First-principles data

DFT-HSE06 predicts that Bi4MgO9 (P2/c) has a calculated least direct gap of 2.68 eV, a density of 8.34 g/cm³ and an energy above competing phases of 86 meV/atom.